Simulation summary

At the DFT (LDA) level, IrTi<sub>5</sub> (Cmmm) shows a density of states N(E) averaged over approximately E<sub>F</sub> ± 0.2 eV of 1.725 states/eV per atom. At the DFT (r2SCAN) level, Zr3O (P6322) (+3% biaxial strain in the (11-20) plane, other dimensions held) shows a density of states N(E) averaged over approximately E<sub>F</sub> ± 0.2 eV of 0.715 states/eV per atom, a strain energy per atom of 29.45 meV/atom and an average in-plane stress (σ<sub>xx</sub> + σ<sub>yy</sub>)/2 (tensile > 0) of 8.251 GPa. According to DFT (r2SCAN), W<sub>5</sub>Ti<sub>2</sub> (C2/m) (+0.8% uniaxial strain parallel to [010]) has a density of states N(E) averaged over approximately E<sub>F</sub> ± 0.2 eV of 0.775 states/eV per atom, a strain energy per atom of 0.863 meV/atom and a longitudinal stress in uniaxial tension (+) or compression (−) of 2.428 GPa. At the HSE12s level, TiCrMo<sub>2</sub>N<sub>4</sub> (P-3m1) shows a density of states N(E) averaged over approximately E<sub>F</sub> ± 0.2 eV of 0.217 states/eV per atom, a Voigt–Reuss–Hill shear modulus of 228.6 GPa, a VRH-averaged elastic modulus E of 560.8 GPa, a stiffness matrix element C11 of 622.4 GPa, a stiffness matrix element C12 of 223.1 GPa and a stiffness matrix element C13 of 145.2 GPa. According to WC, a freestanding sheet of TaS<sub>2</sub> (uniaxial strain of +2.4% in the sheet plane, transverse to the shortest primitive vector) has a density of states N(E) averaged over approximately E<sub>F</sub> ± 0.2 eV of 0.793 states/eV per atom. According to optB86b-vdW, AlSc<sub>2</sub>Si<sub>2</sub> (Immm) has a density of states N(E) averaged over approximately E<sub>F</sub> ± 0.2 eV of 0.503 states/eV per atom. According to LAK, TiMoMn4 (F-43m) (+1.6% biaxial strain in the (001) plane) (remark: doubtful: the average over energy may be far from the value at the Fermi level itself, and can even change the other way) has a density of states N(E) averaged over approximately E<sub>F</sub> ± 0.2 eV of 1.362 states/eV per atom. At the AM05 level, Ga<sub>2</sub>Ba<sub>3</sub>Ge<sub>2</sub> (Immm) shows a density of states N(E) averaged over approximately E<sub>F</sub> ± 0.2 eV of 0.416 states/eV per atom. According to optB88-vdW, ordered Hf<sub>2.5</sub>Zr<sub>0.5</sub>N (C2) has a density of states N(E) averaged over approximately E<sub>F</sub> ± 0.2 eV of 0.724 states/eV per atom. At the WC level, Ti<sub>2</sub>CoS<sub>4</sub> (C2/m) (under 2 GPa) shows a density of states N(E) averaged over approximately E<sub>F</sub> ± 0.2 eV of 0.562 states/eV per atom. At the rev-vdW-DF2 level, 2H-NbS<sub>2</sub> ((0001) plane strained biaxially by +1.5%) shows a density of states N(E) averaged over approximately E<sub>F</sub> ± 0.2 eV of 0.959 states/eV per atom, a strain energy per atom of 5.833 meV/atom and an average in-plane stress (σ<sub>xx</sub> + σ<sub>yy</sub>)/2 (tensile > 0) of 3.389 GPa. At the PBEsol+SOC level, AlAu<sub>4</sub>U (F-43m) shows a density of states N(E) averaged over approximately E<sub>F</sub> ± 0.2 eV of 1.277 states/eV per atom, a maximum atom-resolved spin moment of 2.109 Bohr magnetons and a magnitude of the largest atomic orbital magnetic moment of 3.032 Bohr magnetons.